First-principles data

| crystal | symmetry | system | expt. | method | remark | result |
|---|---|---|---|---|---|---|
| niobium(II) sulfide | P-3m1 | lithium substituting for niobium, 1 out of 18 | - | HSE06 hybrid DFT | - | average DOS within approximately ±0.4 eV of the Fermi level 0.421 states/eV per atom |
| Ba3ScBi2O9 | P-3m1 | germanium substituting for bismuth, 1 out of 4 | - | r2SCAN meta-GGA | - | lattice constant a 5.901 Å; c 7.257 Å; avg. dopant–NN distance (6 neighbors) 1.961 Å; relative change in mean atomic volume -5.205 % |
| Cu7Al | Fm-3m | neutral Cu vacancy (next to 2 Al and 10 Cu), 32-atom cell, Cu-rich | - | GGA-PBEsol | - | formation energy E_f 1.22 eV |
| MoCuAl4 | I4/mmm | Ge substituting for Al, 1 in 16 | - | GGA-PBEsol | - | average DOS within approximately ±0.4 eV of the Fermi level 0.216 states/eV per atom |
| CoPd4Pt4 | Cm | - | - | EAM (force field) | - | incompressibility 270 GPa |
| PdNiGe | P-62m | (10-10) surface, 16.1 Å film | - | r2SCAN+rVV10 | doubtful: it includes the strain energy of another functional's geometry | specific surface energy 1.92 J/m2 |
| Rb4IBr3F4 | Amm2 | - | - | HSE06 hybrid DFT | - | formation energy per atom -1.88 eV/atom |
| CaZrNi2Sb2(11-20) surface | R3m | film 6.5 angstroms in thickness | - | r2SCAN meta-GGA | - | ⟨dNN⟩ 2.572 Å; film thickness measured between the outermost atomic centers 4.877 Å; closest atom–atom distance 2.460 Å |
| BeCdHg3S5 | P1 | - | - | SevenNet-0 (machine-learned potential) | - | average volume per atom 23.7 Å3/atom |
| RhCo4Ga5 | P4/mmm | (110) surface, 4.1 Å film | - | PBEsol+SOC | - | net magnetic moment μ 0.29 Bohr magnetons per atom |
| D03 Fe3Ga | - | - | ordered moment = 1.5 μB (for Fe, 298 K, site A) | r2SCAN meta-GGA | - | average DOS within approximately ±0.4 eV of the Fermi level 0.753 states/eV per atom; spin polarization around the Fermi energy -56.16 %; max. atomic spin moment ms 2.666 μB |
| K3NbSe2Te2 | Fmm2 | (110) surface, 20.2 Å film | - | WC | doubtful: it includes the strain energy of another functional's geometry | specific surface energy 0.21 J/m2 |